Formula  Symmetry  Method  Result
NbMo7  P4/mmm  phonons alone in r2SCAN, at 300 K  conduction-electron mean free path at 300 K calculated with r2SCAN plus any correction for spin-orbit interaction 15.5 nm; ρ_ph(300 K) from r2SCAN with any SOC correction 6.79 μΩ·cm
S2 Sc3 Te2  C2/m  the Boltzmann equation for a metal (on r2SCAN's electron-phonon coupling, with PBEsol's spin-orbit correction)  conduction-electron mean free path at 300 K calculated with r2SCAN plus any correction for spin-orbit interaction 8.0 nm; ρ_ph(300 K) from r2SCAN with any SOC correction 42.58 μΩ·cm; r2SCAN resistivity of a square wire of width 8 nm at 300 K, including any spin-orbit correction 50.7 μΩ·cm; r2SCAN Drude scattering time τ of electrons at 300 K, including any SOC correction 15.0 fs; resistivity anisotropy ρ_max/ρ_min 2.08; ρ_ph(300 K) along the most conductive axis 30.40 μΩ·cm